DFT results

non-crystalline HfO2, reaction Hf-O + CH3OH → Hf-OCH3 + H-O of one molecule with one Hf-O bond, 2-bond average, typical sites by r2SCAN+rVV10 (remark: barely checked against measurements; a learned potential made the glass; probably about 0.2 eV too low, to judge by coupled cluster on molecules; the search is unsure in glasses with a metal; many such bonds gave no path; the molecule may have easier ways to react; at some sites the attacked bond doesn't fully break; at some sites a higher saddle may lie on the way) => energy of the activated complex relative to the free gas and the bare glass 3.76 eV
β-Si3N4(0001) with 6.0 OH and 6.0 NH per nm², reaction MoF6 → MoF5* + F* (opening one of the surface's Si-N bonds), 1.50 nm² cell by HSE06-D3(BJ)//r2SCAN+rVV10 (remark: r2SCAN+rVV10 missed its lab check on barriers; a lower path may exist; other bonds change too; the slab has a lower form) => energy of the transition state with respect to the separated reactants 2.44 eV
pristine Cu(111), reaction [C2H5S]* + HfCp(NMe2)3 → NMe2* + [C2H5S]Hf(C5H5)(NMe2)2 (HfCp(NMe2)3 = (cyclopentadienyl)tris(dimethylamido)hafnium) at a full inhibitor layer of ethanethiol (bound by EtSH → C2H5S* + ½ H2; 6.1 per nm²), slab cell with a surface area of 1.48 nm² by rev-vdW-DF2//r2SCAN+rVV10 (remark: not checked against measurements; a higher saddle may lie on the way; a surface atom is drawn up, over an unknown barrier; an inhibitor lifts off the surface, over an unknown barrier; an unconfirmed saddle) => energy of the transition state with respect to the separated reactants 2.09 eV, Ea from the adsorbed state 2.55 eV
amorphous SiO2 with 4.1×10¹⁴ OH/cm², reaction O-H* + Mo(NtBu)2(NMe2)2 → O-Mo(NtBu)2(NMe2)* + HNMe2 (Mo(NtBu)2(NMe2)2 = bis(tert-butylimido)bis(dimethylamido)molybdenum) at a full inhibitor layer of bis(dimethylamino)dimethylsilane (bound by SiMe2(NMe2)2 + H* → SiC4H12N* + C2H7N; 2.1 per nm²), less one molecule per cell,, slab cell with a surface area of 1.45 nm² by optB88-vdW//r2SCAN+rVV10 (remark: not checked against measurements; from a constrained structure, not a true saddle; one patch of a glass that a learned potential made; the reference layer relaxed to a lower form; the slab has a lower form) => energy of the transition state with respect to the separated reactants -0.86 eV, Ea from the adsorbed state 0.41 eV